BiSbTe3 (space group R3m), +1.5% uniaxial strain along [1-100] / DFT (PBE) (remark: doubtful: it includes the strain energy of another functional's geometry) / E(ε) − E(0): -1.200 meV atom⁻¹